Simulation summary

Measurements on unstrained Mg2NF (tetragonal, I41/amd) find a = 4.186, c = 10.042 Å (powder X-ray diffraction) and a density of 3.07 g/cm³ (X-ray density, powder X-ray diffraction). With DFT (PBEsol), we obtain for L-Mg2NF (-2% biaxial strain in the (110) plane) a cell parameter a of 4.157 angstrom, a unit cell dimension c of 9.816 angstrom, a density of 3.197 g cm⁻³, an average nearest-neighbor distance ⟨dNN⟩ of 2.107 angstrom, a shortest center-to-vertex distance in the Mg coordination polyhedron of 2.107 angstrom and a distance from magnesium to the furthest atom in its first coordination sphere of 2.111 angstrom. With MACE-MPA-0+D3(BJ) (machine-learned potential), we obtain for AgMn2InTe4 [I-42m] (-0.75% biaxial strain in the (001) plane) a strain-induced change in total energy of 0.372 meV per atom and a mean in-plane stress (negative in compression) of -0.255 GPa. Calculations on SiCO4 [C222_1] with DFT (PBEsol) yield a density of 2.825 g cm⁻³, an average nearest-neighbor distance ⟨dNN⟩ of 1.426 angstrom, a cell parameter a of 6.262 angstrom, a unit-cell parameter b of 6.267 angstrom, a unit cell dimension c of 6.237 angstrom and an average distance d_avg from Si to the 4 nearest atoms of 1.634 angstrom. With rev-vdW-DF2, we obtain for ordered Sn0.4Ge0.6Se0.2Te0.8 [R3m] (-2.4% biaxial strain in the (11-20) plane) a strain-induced change in total energy of 8.494 meV per atom and a mean in-plane stress (negative in compression) of -2.026 GPa. With PBEsol+U, we obtain for ZnGa4P4S [R3m] a computed Eg (direct) of 1.488 eV. With DFT (PBEsol), we obtain for Ta2Zr2VN5 [P-6m2] a min. optical phonon freq. at Γ (imag. as negative) of 76.15 cm-1, a ρph(300 K) in the ab plane of 26.04 μΩ-cm, a 300 K lattice-scattering resistivity along c of 117.8 μΩ-cm, an EPC constant λ of 0.356 and an electron MFP at 300 K of 5.214 nm. Calculations on Sr2PtH4 [I4/mmm] (+1% biaxial strain in the (001) plane) with HSE06 hybrid DFT yield a cell parameter a of 3.875 angstrom, a unit cell dimension c of 13.97 angstrom, a density of 5.926 g cm⁻³, an average nearest-neighbor distance ⟨dNN⟩ of 2.096 angstrom, a shortest center-to-vertex distance in the Sr coordination polyhedron of 2.429 angstrom and a distance from strontium to the furthest atom in its first coordination sphere of 2.766 angstrom. Calculations on Ta3CuZn2 [P4/mmm] with PET-OMat-S (machine-learned potential) yield a ΔHf of 0.05 eV atom⁻¹. Calculations on Ti2Pt2GeSi [P-4m2] with SevenNet-l3i5 (machine-learned potential) yield a single-crystal elastic constant C44 of 48.66 GPa, a Poisson's ratio from the Hill-averaged bulk and shear moduli of 0.378, a vL (polycrystal) of 4.672 km/s, a speed of sound (shear waves, polycrystal) of 2.069 km/s and a θD^el of 267.8 K. Calculations on Ge3S2Se4 [P3m1] with DFT-LDA yield a density of states within about 0.2 eV of the Fermi energy of 0.299 states/eV per atom. Calculations on K2LuTlI6 [R3] with HISS yield a computed E_gap of 4.40 eV. With HSE06+D3(BJ), we obtain for Bi2Sb2S2TeSe3 [Cm] a mean atomic volume of 26.5 Å^3/atom. With rVV10, we obtain for ordered AlTe0.5S0.5 [C2/m] a mean atomic volume of 27.2 Å^3/atom. With optB88-vdW, we obtain for Cd2Ag3 [Immm] (-4.5% uniaxial strain along [001]) a density of states within about 0.2 eV of the Fermi energy of 0.279 states/eV per atom, a strain-induced change in total energy of 8.928 meV per atom and a uniaxial tensile stress (negative in compression) of -3.870 GPa. Calculations on Ti2InN [R3m] with r2SCAN meta-GGA yield a ΔHf of -1.19 eV atom⁻¹. With AM05, we obtain for LiSb3O4Cl2 [Amm2] a mh* (harmonic average over directions) of 0.888 m_0.